Simulation summary

Sc2SnO (space group R-3m) / MS-PBEl / D(E) averaged from about 0.2 eV below to about 0.2 eV above E<sub>F</sub>: 0.475 states/eV per atom / Fermi velocity averaged over the Fermi surface: 4.909 10⁵ m/s
W<sub>2</sub>Mo<sub>4</sub>RuIr (space group Pmmm) / GGA-PBEsol / D(E) averaged from about 0.2 eV below to about 0.2 eV above E<sub>F</sub>: 1.090 states/eV per atom / VRH shear modulus G: 123.9 GPa / VRH Young's modulus: 328.1 GPa / Poisson's ratio from the Hill-averaged bulk and shear moduli: 0.324 / polycrystalline longitudinal sound velocity: 5.757 km/s / transverse sound velocity v<sub>t</sub> of the polycrystalline aggregate: 2.940 km/s
Sc<sub>4</sub>AsTe<sub>3</sub> (space group Cmmm) / GGA-PBEsol / D(E) averaged from about 0.2 eV below to about 0.2 eV above E<sub>F</sub>: 0.543 states/eV per atom / VRH shear modulus G: 40.28 GPa / VRH Young's modulus: 102.1 GPa / Poisson's ratio from the Hill-averaged bulk and shear moduli: 0.268 / polycrystalline longitudinal sound velocity: 4.741 km/s / transverse sound velocity v<sub>t</sub> of the polycrystalline aggregate: 2.670 km/s
Cr<sub>2</sub>CSn (space group P6<sub>3</sub>/mmc) / r²SCAN (remark: doubtful: the run may have ended in a false, metastable or unconverged electronic or spin state) / D(E) averaged from about 0.2 eV below to about 0.2 eV above E<sub>F</sub>: 0.566 states/eV per atom / spin polarization near E<sub>F</sub>: 11.41 % / largest single-site spin moment (m<sub>max</sub>): 1.431 μ_B